| Compound | Space group | Method | Remark | Formation enthalpy [eV/atom] |
|---|---|---|---|---|
| FePt2In | P4/mmm | r²SCAN+rVV10 | not the ground state; doubtful: it includes the strain energy of another functional's geometry | -0.35 |